Compound, Symmetry, Case, Functional, Result
Be7SiN6, "C222, No. 21", -, r2SCAN meta-GGA, crystallographic density Dx 2.93 g/cm³; energy relative to competing phases 120 meV atom⁻¹; cohesive energy 5.44 eV per atom
NaAl(CN2)2, "Pnma, No. 62", -, PBE0, DFT-PBE0 energy gap Eg 5.89 eV
BaAgTiTaO6, F-43m, -, "HSE06, of the electrons alone, at long wavelengths", double refraction 0.000; index of refraction 2.315
WTe5, Cmcm, (011) surface, r2SCAN+rVV10, WF 4.49 eV